O vacancy in the vicinity of the a-InGaZn4O7/a-Al2O3 interface (2.1 Å into the amorphous Al2O3 from interface 2, at a site bonded to 3 Al) was studied in TASK (remark: one site in one model; shallow levels aren't counted; a nearby site is lower; a lower state of another sort isn't counted; a lower structure may be missing), where its most stable charge state over the full E_F range of the a-InGaZn4O7 bandgap equals 2 e.
O vacancy in the vicinity of the a-InGaZn4O7/a-HfO2 interface (0.8 Å into the amorphous HfO2 from interface 2, at a site bonded to 3 Hf) was studied in hybrid DFT (HSE06) (remark: one site in one model; shallow levels aren't counted; the defect moves or rebonds away from this site; a lower structure may be missing), where its most stable charge state over the full E_F range of the a-InGaZn4O7 bandgap equals 2 e.